Calculations on the gas-phase reaction PBr3 → PBr2 + Br with a collision-limit estimate on ωB97M(2)//PBE0-D3(BJ) (remark: not checked against measurements) yield a log10 k∞ (s⁻¹), upper bound, 200 °C of -10.8, a log10 k∞ (s⁻¹), upper bound, 300 °C of -5.9 and a log10 k∞ (s⁻¹), upper bound, 400 °C of -2.6.

Calculations on the mean line of the regular O atoms 3 to 5.5 Å from the metal in the amorphous Ta2O5 in a stack of TiN(001)/a-Ta₂O₅/TiN(001) stack with 5.2 extra O atoms per nm² with PBEsol on r²SCAN geometries (remark: one small model of the interface) yield an atom-to-atom standard deviation σ of the O 1s chemical shift (initial state) of 0.34 eV.

With HSE06-D3(BJ)//r²SCAN+rVV10, we obtain for the reaction SiH2* → Si* + H2(g) (elimination from an adsorbed fragment; the group's H leaves with one of its own H atoms) bridging neighbouring atoms of two dimers in one row (Ge and Ge) on otherwise H-terminated Ge(001)-(2×1) (A = 2.56 nm² per surface cell) (remark: not checked against measurements) an energy change of reaction, final state = separated products of 1.27 eV, a pre-desorption reaction energy (to adsorbed products) of 1.23 eV and a desorption energy of the gaseous product of 0.04 eV.

Calculations on (dimethylamino)trimethylsilane adsorbed on β-Si₃N₄(0001) surface terminated with 6.0 Si-H and 6.0 NH groups per nm² (A = 1.50 nm² per cell) with HSE06-D3(BJ)//r²SCAN+rVV10 (remark: not checked against measurements) yield a ΔE_ads for the molecularly adsorbed state (negative = stable) of -0.69 eV.

With GGA-PBEsol, we obtain for wz-AlN:Sr,Ti with 12.5% Sr and 12.5% Ti as percentages of all cation sites (zero stress, one Al₃₆Sr₆Ti₆N₄₈ special quasirandom structure (SQS), single-domain) (remark: the same calculation in r2SCAN+rVV10 missed its lab check) a piezoelectric modulus d33 of 8.0 pm/V, a piezoelectric modulus d31 of -3.3 pm/V, a piezoelectric modulus d15 of -4.5 pm/V and a d33,f with in-plane substrate clamping, along c of 5.31 pm/V.

Calculations on the reaction O-[C3H9Si]* + Ru(EtCp)2 → O-Ru(EtCp)* + [C3H9Si]EtCp (Ru(EtCp)2 = bis(ethylcyclopentadienyl)ruthenium) at a full inhibitor layer of (dimethylamino)trimethylsilane (bound by SiMe3(NMe2) + H* → SiC3H9* + C2H7N; 2.5 per nm²), less one molecule per cell, on α-cristobalite SiO2(101) with 4.9 single silanols per nm² (1.63 nm² cell, gas at 10 Pa) with transition-state theory on r²SCAN+rVV10 (remark: not checked against measurements; a higher saddle may lie on the way; from a constrained structure, not a true saddle; with estimated vibrations) yield a log10 of the frequency factor for reaction of the adsorbed molecule in s⁻¹ at 250 °C of 11.1 and a log10(k/s⁻¹) from the adsorbed state at 250 °C of -23.8.

Calculations on tricarbonyl(trimethylenemethane)ruthenium adsorbed on a full inhibitor layer of butylphosphonic acid (bound by BuPO3H2 + OH* → PC4H10O3* + H2O; 3.4 per nm²), less one molecule per cell, on amorphous TiO₂ with 4.1 OH per 100 Å² of surface (A = 1.46 nm² per cell) with r²SCAN+rVV10 (remark: a better pose may have been missed; one patch of a glass that a learned potential made; the reference layer relaxed to a lower form) yield a minimum interatomic distance between H of the adsorbed molecule and O of the inhibitor layer of 2.43 Å, a Δz of the precursor's Ru from the undisturbed layer's top heavy atom, positive above it of 2.6 Å and a net QTAIM (Bader) charge of the adsorbed species of 0.00 e.

Calculations on Sr-doped polar orthorhombic HfO₂ (Pca2₁) with Sr on 3.12% of cation sites and charge-compensating vacancies on 1.56% of O sites ((111) thin film under +1% biaxial strain, one quasirandom Hf₃₁SrO₆₃ supercell) with r²SCAN+rVV10 yield a Sr effective coordination number of 6.3, a mean bond distance of Sr to its bonded neighbours of 2.442 Å, a Hf effective coordination number of 6.6, a mean bond distance of Hf to its bonded neighbours of 2.134 Å, an O effective coordination number of 3.3 and a mean bond distance of O to its bonded neighbours of 2.135 Å.

With ωB97M-V without VV10//ωB97X-D3(BJ), we obtain for gaseous OBr2 (name: oxygen dibromide) (remark: not checked against measurements) an orientationally averaged static electronic polarizability of 7.60 Å^3.

With HSE06 on r²SCAN geometries, we obtain for an O atom (bonded to 4 In; 3.88 Å from the defect) at an O vacancy holding one H (charge -1; as H on metal; the missing O was bonded to 3 In and 1 Zn; nearest metals Ga at 1.7 Å, In at 1.7 Å, In at 2.5 Å, In at 2.9 Å and Zn at 3.2 Å) in a-In–Ga–Zn–O with cation ratio In:Ga:Zn = 4:1:1 (remark: such values missed their lab check; a learned potential made the glass; metals trap two of the electrons, and in HSE06 such forms are almost never as stable as charge +1) a ¹⁷O quadrupolar coupling constant C_Q of -2.68 MHz.

With r²SCAN, we obtain for H diffusing interstitially in face-centered cubic Al (path: the lowest for long-range travel) (remark: a rival form or path lies close; the same calculation in PBEsol missed its lab check) a minimum eigenvalue of ΔPij = Pij(saddle) − ⟨Pij(ground state)⟩, averaged over orientations, P being the elastic dipole tensor (positive for expansion) of -0.4 eV, an intermediate principal value of the saddle-point elastic dipole tensor relative to the orientation-averaged ground state (positive = expansive) of 0.5 eV and a largest eigenvalue of ΔPij = Pij(saddle) − ⟨Pij(ground state)⟩ averaged over orientations (positive for lattice expansion) of 0.5 eV.

With DFT-LDA, we obtain for perovskite-type CaHfO₃ ((001) film, 0% epitaxial strain, P21/m structure, pseudocubic cell with a ≤ b) (remark: the same calculation in PBEsol on the r2SCAN+rVV10 structure missed its lab check; functionals give different space groups) an a-axis high-frequency permittivity ε∞ of 4.49, a high-frequency dielectric constant along b of 4.42 and an optical-frequency dielectric constant for E ∥ c of 4.50.

With HSE, we obtain for wz-AlN:In (16.7 at.% of cations) with In in unbroken [0001] columns (σ = 0, Al₄₀In₈N₄₈ supercell) (remark: this method missed its lab check) a calculated bandgap (counting any defect levels) of 4.30 eV.

With r²SCAN with semicore states, we obtain for an O atom (bonded to 3 In and 1 Ga at 1.87 to 2.26 Å) in a-InGaO (In:Ga = 1:1) (melt-quench model no. 3, without defects) (remark: such values missed their lab check; a learned potential made the glass) a ¹⁷O quadrupolar coupling constant C_Q of -2.27 MHz.

With DD-PBE0 on HSE06 geometries, we obtain for C on the N site in c-BN (charge 0, spin 1/2, about C3v symmetry, nucleus: N with 4 B at 1.53 to 1.58 Å, 2.62 Å from the atom with the most spin, mean of 3 alike) a ¹⁴N isotropic hyperfine coupling constant of 3.79 MHz, an axial part b of the ¹⁴N hyperfine interaction (A∥ = a_iso + 2b) of 2.73 MHz, a ¹⁴N NQCC of 0.39 MHz and a net unpaired spin inside the atomic Voronoi polyhedron of 0.040 electrons.

Calculations on AlH(N(CH₃)₂) adsorbate on the Al/Rh-terminated (110) surface of RhAl with optB88-vdW//rev-vdW-DF2 (remark: the same calculation in rev-vdW-DF2 missed its lab check) yield a reaction energy to form it from solid aluminum and gaseous CH₄, NH₃ and H₂ of -0.55 eV.

Calculations on the dissociation of gaseous TiCl(NH₂)₃⁻ into TiCl(NH₂)₂ and NH₂⁻ with ωB97M-V//ωB97X-D3(BJ) (remark: not checked against measurements) yield a dissociation energy at 0 K of 3.72 eV.

With HSE, we obtain for a carbon divacancy in 4H-SiC (space group P6₃mc) (charge-state-specific ground-state geometry) (remark: not checked against measurements) a defect level E(+2/+1) − Ev, hydrostatic strain with ΔV/V₀ = -1.5% of 1.333 eV, a defect level E(+2/+1) − Ev, hydrostatic strain with ΔV/V₀ = +1.5% of 1.371 eV, an ε(+2/+1) − E_VBM at -2% biaxial (001) strain of 1.297 eV, an ε(+2/+1) − E_VBM at +2% biaxial (001) strain of 1.278 eV, a (+2/+1) charge transition level above the VBM at -1% strain under uniaxial stress along [100], most favorable defect orientation of 1.244 eV and a (+2/+1) charge transition level above the VBM at +1% strain under uniaxial stress along [100], most favorable defect orientation of 1.247 eV.

Calculations on the reaction GeH3* → GeH2* + H* (decomposition of an adsorbed fragment; the group's H moves to a surface Si atom that is three or more bonds from its site, and its Ge atom bonds to a surface Si atom that is two bonds from its site) at the two atoms of one dimer (Si-GeH3 and Si-H) on (001)-(2×1) surface of Si, clean away from the reaction site (A = 2.36 nm² per surface cell) with transition-state theory on r²SCAN+rVV10 (remark: this method missed its lab check on barriers; a lower path may exist; its electronic state is in doubt; the path was followed in a higher electronic state) yield a log10 of the rate constant in s⁻¹ at 400 °C of 7.7, a log10 of the rate constant in s⁻¹ at 600 °C of 8.8, a log10 of the rate constant in s⁻¹ at 800 °C of 9.6 and a log10 of the rate constant in s⁻¹ at 1000 °C of 10.1.

With LDA on r²SCAN+rVV10 geometries, we obtain for a short-circuited metal-insulator-metal stack (metal: Pt(111), insulator: wurtzite Al₀.₆₇Sc₀.₃₃N(0001)) (16 cation layers thick, ordered alloy with minority cations in zigzag chains, fcc Pt strained to match the film, abrupt interfaces, single domain) (remark: the same calculation in HSE06 missed its lab check) a Φn (P pointing away from the interface) of 1.51 eV, an electron barrier height for polarization directed toward the interface of 1.80 eV, a hole injection barrier at the electrode from which the polarization points away of 1.26 eV and a hole injection barrier at the electrode to which the polarization points of 0.98 eV.

With r²SCAN, we obtain for a Ga dangling bond (backed by two As and one O) near the interface of Al2O3 on cation-terminated In0.5Ga0.5As(001) (0.5 Å into the In0.5Ga0.5As from interface 2, the lower cation-terminated (001) face of In0.5Ga0.5As against Al2O3, total charge 0, reaction: Ga• + HCl → Ga-Cl + H) (remark: one path at one site in one model; the dangling bond's spin starts on another atom; the released atom ends up bonded, not free; not checked against measurements) an initial-state energy relative to the isolated neutral dangling bond and gas-phase HCl of 0.05 eV, an apparent activation energy relative to the separated neutral dangling bond and gas-phase HCl of 0.11 eV and an energy of the separated products relative to the separated reactants of 0.54 eV.

Calculations on Mo(NMe2)4 adsorbed on bare Ru(0001) (molecular adsorption, coverage 0.99 nm⁻²) with r²SCAN+rVV10 (remark: this method missed its lab check) yield an adsorption energy, defined as E(adsorbate/surface) − E(surface) − E(free adsorbate) of -4.40 eV.

With rev-vdW-DF2//r²SCAN+rVV10, we obtain for the removal of one surface atom as Cu(g) on initially bare Cu(110), after adsorbing 16.7 S per nm² (0.72 nm² cell) (remark: not checked against measurements; a rebuilt layer, which a real surface needn't reach; an upper bound) a removal energy at the easiest site found, with any ligands taken from the surface of 3.89 eV.

Calculations on a Zn atom (bonded to 5 O at 2.01 to 2.16 Å) (the higher in coupling of 2 such) in a-In–Ga–Zn–O with cation ratio In:Ga:Zn = 1:3:6 (melt-quench model no. 4, without defects) with HSE06 on r²SCAN geometries (remark: such values missed their lab check; a learned potential made the glass) yield a zinc-67 quadrupolar coupling C_Q of 16.7 MHz.

Calculations on SiF₂CH₃ surface species on a CoSi₂(111) slab with silicon termination with r²SCAN+rVV10//rev-vdW-DF2 (remark: the same calculation in rev-vdW-DF2 missed its lab check) yield an energy of formation from CH₄(g), SiH₄(g), HF(g) and H₂(g) of -3.49 eV.

Calculations on the aqueous cleavage of the Zr-N bond of Zr(OH)3-NHZr(OH)3 (a cluster model of the oxidised surface of a nitride of Zr) by H2O2 (keeping its O-O bond) (3 further explicit waters, etchant at 1 mol/L, a path on which the metal first binds the new group) with LC-ωPBE-D3(BJ)/SMD//B3LYP-D4 (remark: this method missed its lab check; in ωB97M-V/SMD it lies below a neighboring minimum, so is no barrier from that side; includes the metal's uptake of water; the metal may hold too few waters; forms with a further bridge, which can be much lower, were left out) yield a free energy of the third transition state (Zr–O bond forming, hydrogen transfer) with respect to the isolated reactants at 25 °C of -158.5 kJ mol⁻¹.

With DD-RSH-CAM, we obtain for Au on the In site in cubic InAs (space group F-43m) (remark: this charge state isn't settled) a nearest-neighbour distance dNN of Au (neighbour: As), charge +1 of 2.51 Å and a Δr(Au) from the lattice site, q = +1 of 0.04 Å.

Calculations on an O atom (bonded to 1 In, 2 Ga and 1 Zn; 3.77 Å from the defect) at an O vacancy holding two H (charge 0; as two H on metals; the missing O was bonded to 3 Ga; nearest metals Ga at 1.6 Å, Ga at 2.1 Å, Ga at 2.8 Å, Ga at 2.9 Å and Zn at 3.3 Å) in amorphous InGaZnO4 (cooled at 3 K/ps) with r²SCAN (remark: such values missed their lab check; a learned potential made the glass; includes a lasting rearrangement of the glass) yield a ¹⁷O quadrupolar coupling constant C_Q of -2.48 MHz and an EFG asymmetry parameter η of 0.72.

With HSE, we obtain for C on the O site in cubic Dy₂O₃ (μi = μi(pure element) for every species) (remark: the guest's 4f shell is frozen; not checked against measurements) a defect formation energy with EF halfway between the VBM and CBM of 8.65 eV, a favoured charge state with the Fermi energy at the middle of the band gap of 2 e, a defect formation energy ΔHD,q (q = +4, EF = EV) of -1.95 eV, a defect formation energy ΔHD,q (q = +3, EF = EV) of 0.57 eV, a defect formation energy ΔHD,q (q = +2, EF = EV) of 3.18 eV and a defect formation energy ΔHD,q (q = +1, EF = EV) of 6.22 eV.

With r²SCAN+rVV10, we obtain for the reaction Si2H6 → SiH3* + SiH3* (dissociative adsorption) on pristine Ir(111) surface (A = 1.02 nm² per surface cell) (remark: this method missed its lab check on barriers; no saddle was found) an E_act, measured from the start of the reaction coordinate of 0.00 eV.

Calculations on a Zn atom (bonded to 3 O; to 4 O without the defect; 3.45 Å from the defect) at an O vacancy holding one H (charge +1; as H on metal; the missing O was bonded to 1 In, 1 Ga and 2 Zn; nearest metals Zn at 1.9 Å, In at 2.0 Å, Ga at 2.9 Å, Zn at 3.5 Å and Zn at 3.6 Å) in a-In–Ga–Zn–O with cation ratio In:Ga:Zn = 5:1:6 with r²SCAN (remark: not checked against measurements; a learned potential made the glass; includes a lasting rearrangement of the glass; without the cell's charged background, about 0.2 eV higher per unit of positive charge; with the core hole its sign may differ) yield a Zn 1s BE shift (initial state only) vs. mean Zn BE of the defect-free film of 1.46 eV and an initial-state zinc 1s core-electron binding energy minus that of the same atom without the defect of 1.13 eV.

Calculations on an O atom (bonded to 1 In, 1 Ga and 2 Zn; 2.43 Å from the defect) at an O vacancy holding one H (charge -1; as H on metal; the missing O was bonded to 1 In and 2 Ga; nearest metals Ga at 1.8 Å, Ga at 1.8 Å, In at 2.1 Å, Ga at 3.6 Å and Ga at 3.6 Å) in a-In–Ga–Zn–O with cation ratio In:Ga:Zn = 2:3:1 with HSE06 on r²SCAN geometries (remark: such values missed their lab check; a learned potential made the glass; it may ionize in a larger cell; metals trap two of the electrons, and in HSE06 such forms are almost never as stable as charge +1) yield a ¹⁷O quadrupolar coupling constant C_Q of 4.22 MHz.